First-principles data

crystal & symmetry & case & functional & remark & result & lab value \\
\hline
Ge₁₁Si & P1 & In_Ge (site 3 of 11), 1 in 22 & GGA-PBE & - & computed gap between filled and empty levels 0.000 eV & - \\
body-centered cubic Li & - & neutral V_Li, 54-atom cell & r²SCAN & - & density of states within about 0.4 eV of the Fermi level 0.444 states/eV per atom & - \\
KNaBr₂F₈ & I422 & neutral Brᵢ, 24-atom cell, from the pure elements & revPBE+D3(BJ) & doubtful: it includes the strain energy of another functional's geometry & defect formation energy 1.22 eV & - \\
Ge₃Si₃N₈ & Cc & Bi_Ge (site 3 of 3), 1 in 6 & r²SCAN & - & largest spin moment on one atom 0.178 μB & - \\
BaSrNb₂O₆ & P4/mmm & N_O (site 3 of 3), 8.33% N & GGA-PBE & - & density of states within about 0.4 eV of the Fermi level 0.228 states/eV per atom & - \\
TiSi & - & (001) surface slab, about 10 Å thick, with Cu for the outermost Si & LDA (VWN) & - & density of states within about 0.2 eV of the Fermi level 0.951 states/eV per atom; spin polarisation near the Fermi level 7.46 %; largest spin moment on one atom 0.160 μB & - \\
Hf₃S₄Se₂ & C2/m & - & PBE+D3(BJ) & doubtful & mean electron mass 0.51 electron masses & - \\
(100) Si₃C₂Ge surface & Imm2 & 4.9 Å film & GGA-PBE & - & surface energy 1.59 J/m² & - \\
SnSSe & C2 & Sb substituting for Se (site 2 of 2), 1 in 8 & GGA-PBE & - & lattice constant a 13.27 Å; lattice constant b 7.563 Å; lattice constant c 7.736 Å; mean distance from the doped site to its 3 nearest neighbours 2.982 Å; change in volume per atom 0.477 % & - \\
InGa₂PAs₂ & Cm & Ge_P, 1 in 5 & WC & - & computed widest gap near the Fermi level 0.300 eV; computed gap between filled and empty levels 0.000 eV & - \\
anduoite (RuAs₂) & - & (100) facet, 11.0 Å film & GGA-PBE & - & surface energy 1.95 J/m² & - \\
PtCrSb2 & P-3m1 & (10-10) surface, 3.6 Å film & GGA-PBE & doubtful: it includes the strain energy of another functional's geometry & surface energy 0.64 J/m² & - \\
(111) L12-ordered Fe₃Pt surface & - & 8.6 Å film & r²SCAN & doubtful: it includes the strain energy of another functional's geometry & surface energy 2.09 J/m² & - \\
(0001) 4H-Ge surface & P6₃/mmc & 6.6 Å film, hydrogen-capped & GGA-PBEsol & - & electron affinity 3.90 eV & - \\
WSiC2 & P63mc & (10-10) surface, 5.4 Å film & GGA-PBE & - & surface energy 1.72 J/m² & - \\
Ga₂AlP₃ & P1̄ & neutral V_P (next to 3 Ga and 1 P), 24-atom cell & r²SCAN & - & computed gap between filled and empty levels 0.000 eV & - \\
(110) In surface & I4/mmm & 14.6 Å film & GGA-PBE & - & mean distance to the nearest neighbour 3.293 Å; distance between the film's outermost nuclei 11.86 Å & - \\
1T-PtSe₂ & P3̄m1 & 2D sheet, 3 layers & LDA & doubtful & density of states within about 0.2 eV of the Fermi level 0.195 states/eV per atom & - \\
(112̄0) Sr₂N surface & R3̄m & 3.8 Å film & GGA-PBEsol & - & mean distance to the nearest neighbour 2.337 Å; distance between the film's outermost nuclei 2.099 Å; shortest distance between two atoms 2.337 Å & - \\
Zn₂Sn₂GeO₈ & C2/m & - & MACE-MPA-0 (machine-learned potential) & without LO-TO splitting & top optical phonon 648 cm⁻¹ & - \\
Sn₂Ge₃Se₂Te₂S & Cm & - & SevenNet-l3i5 (machine-learned potential) & - & energy of formation -0.24 eV per atom & - \\
GaAlTe₂ & - & neutral Ga_Te (next to 3 Ga) in a sheet, under -0.8% of biaxial strain in its plane, 36-atom cell & HSEsol & doubtful & electron affinity 4.71 eV & - \\
(010) orthorhombic Cd₂SnO₄ surface & - & 10.1 Å film & optB88-vdW & - & surface energy 1.17 J/m² & - \\
Al & - & (001) surface slab, about 10 Å thick, with Ag for the outermost Al & rSCAN & - & work function 4.41 eV & - \\
(010) brookite TiO₂ surface & Pbca & 4.6 Å film & HSE & - & computed band gap 5.07 eV & bulk TiO2 (brookite, Pbca): band gap 3.2 eV (direct) \\
Au₂As₂P & C2/m & - & r²SCAN & - & energy of mixing from Au2P3 and Au2As3 in the C2/m structure 60.24 meV/atom & - \\
Mg₂AlIn & P2/m & Si_Al, 1 in 8 & LDA & doubtful: it includes the strain energy of another functional's geometry & substitution energy 0.25 eV & - \\
YSc₄N₅ & R3̄m & Si_N (site 1 of 3), 1 in 15 & GGA-PBEsol & - & substitution energy 6.47 eV & - \\
NaSr₂LaTi₄O₁₂ & P4̄2m & - & GGA-PBE & - & lattice constant a 5.520 Å; lattice constant c 7.890 Å; density 4.978 g/cm³; mean distance to the nearest neighbour 2.092 Å; mean distance from Sr to its 12 nearest neighbours 2.787 Å & - \\
TiMo₇ & Cmmm & Nb_Mo (site 1 of 4), 14.3% Nb & r²SCAN & - & lattice constant a 6.341 Å; lattice constant b 8.915 Å; lattice constant c 4.497 Å; mean distance from the doped site to its 8 nearest neighbours 2.749 Å; change in volume per atom 1.579 % & - \\
Bi₂InSbTe₆ & Cm & neutral Te_Bi (site 1 of 2), 30-atom cell & vdW-DF-cx & - & density of states within about 0.4 eV of the Fermi level 0.245 states/eV per atom & - \\
FeSi & - & (001) surface slab, about 9 Å thick, with Ru for the outermost Fe & r2SCAN+rVV10 & - & density of states within about 0.2 eV of the Fermi level 0.624 states/eV per atom; spin polarisation near the Fermi level -51.35 %; largest spin moment on one atom 1.623 μB & - \\